Computed values

As measured, VC (Fm-3m) has a mean surface energy of 1.35 J/m². According to PBE, the (001) surface of rock-salt VC (space group Fm-3m) (6.3 Å film) has an E<sub>surf</sub> of 1.23 J/m^2.
At the PBEsol level, GaLiGe(11-20) surface (space group #186) (film 10.5 angstroms in thickness) shows an E<sub>surf</sub> of 0.77 J/m^2.
According to PBEsol, NiAs-type chromium antimonide(11-20) surface (film 3.9 angstroms in thickness) has an E<sub>surf</sub> of 1.01 J/m^2.
According to PBE, CdPbSeTe(11-20) surface (space group #160) (film 8.7 angstroms in thickness) has an E<sub>surf</sub> of 0.14 J/m^2.
According to PBEsol, HfAg<sub>2</sub>BaO<sub>4</sub>(010) surface (space group #12) (film 6.8 angstroms in thickness) has an E<sub>surf</sub> of 0.41 J/m^2.
According to BLYP, ordered Sc<sub>0.5</sub>Al<sub>0.5</sub>N(11-20) surface (space group #160) (film 9.8 angstroms in thickness) (remark: doubtful: it includes the strain energy of another functional's geometry) has an E<sub>surf</sub> of 1.18 J/m^2.
According to PET-MAD-S 1.6 (machine-learned potential), ReTaSi<sub>4</sub>(100) surface (space group #12) (film 15.8 angstroms in thickness) has an E<sub>surf</sub> of 1.71 J/m^2.
At the r2SCAN level, strontium disilicide(001) surface (space group #213) (film 9.8 angstroms in thickness) shows an E<sub>surf</sub> of 0.94 J/m^2.